CHOH adsorbed on Mo(110) precovered with 8.9 Cl per nm², 1.12 nm² cell by optB88-vdW//rev-vdW-DF2 (remark: the same calculation in rev-vdW-DF2 missed its lab check on clean surfaces) => reaction energy to form it from the gases CH4, H2O and H2 2.32 eV
fluorine substituting for oxygen in amorphous InGaZnO4, O site originally coordinated by Zn (1.91 Å) and three In (2.16, 2.16, 2.29 Å), EF at the CBM, referenced to ½F2 and ½O2 by r²SCAN (remark: a learned potential made the glass; not checked against measurements; one site in one model) => formation energy of the defect in the +1 charge state -0.92 eV